Computed values

Calculations on DyPt2Si2 in P4/nmm with r2SCAN (remark: 4f levels left out) yield a calculated bandgap energy of 0.0 eV. Calculations on Ruddlesden–Popper Sr3Sn2O7 in Cmc21 with DD-r²SCANH with spin-orbit coupling yield a calculated bandgap energy of 5.4 eV.